DFT results

B3LYP-D4/C-PCM with 12 explicit outer waters predicts that aqueous-phase [MnF(H2O)5]+ (octahedral, sextet) has a mean bond length from Mn to F of 2.077 Å, a mean bond length from Mn to water of 2.257 Å, a number of hydrogen bonds donated to the outer waters of 10 and a number of hydrogen bonds accepted from the outer waters of 6.